Compound  Space group  Theory  Mean hole mass [mₑ]
FeCuLa2O6  I4/m, No. 87  r²SCAN+U, averaged at 300 K  0.54
AlAsS4  I-4, No. 82  r²SCAN, averaged at 300 K  1.69